First-principles data

| Formula | System | Method | Remark | Result |
|---|---|---|---|---|
| an As dangling bond (backed by two Ga and one As) with S in place of the As near the interface of Al2O3 on As-terminated GaAs(001) | 1.2 Å into the GaAs from interface 2, the lower As-terminated (001) face of GaAs against Al2O3 | HSE06 | one site in one model; this method missed its lab check | E(0/-1) − E_V, with E_V of GaAs 0.92 eV; E(-1/-2) − E_V, with E_V of GaAs 0.95 eV |
| arsenic vacancy (V_As) close to the interface of gallium-terminated GaAs(001) with HfO2 | 4.7 Å deep in GaAs, measured from interface 1 (upper cation-terminated (001) face of GaAs against HfO2), 4 Ga neighbours | HSE06 | one site in one model; a metastable level; this method missed its lab check | E(+1/0) − E_V, with E_V of GaAs 0.70 eV; depth of the (+1/0) level below the GaAs conduction band minimum 0.55 eV; (+1/0) charge transition level above the a-HfO2 VBM 2.86 eV; energy from the +1/0 transition level up to the amorphous HfO2 CBM 2.69 eV |
| P vacancy point defect near the junction of GaAs(001) and In0.5Ga0.5P lattice-coherent with it in the plane | in the In0.5Ga0.5P, 0.7 Å away from interface 1, site bonded to 3 gallium and 1 indium atoms | HSE06 | one site in one model; one charge is only metastable; includes a wider rearrangement of the stack; not converged with the cell's size; this method missed its lab check | E(-1/-3) − E_V, with E_V of GaAs 1.27 eV; depth of the (-1/-3) level below the GaAs conduction band minimum -0.02 eV; E(-1/-3) − E_V, with E_V of In0.5Ga0.5P 1.63 eV; depth of the (-1/-3) level below the In0.5Ga0.5P conduction band minimum 0.13 eV; E(-2/-3) − E_V, with E_V of GaAs 1.26 eV; depth of the (-2/-3) level below the GaAs conduction band minimum -0.01 eV |